| compound | symmetry | theory | volume [A^3/atom] |
|---|---|---|---|
| GeSiO4 | F222 | rigid-ion Morse (force field) | 15.4 |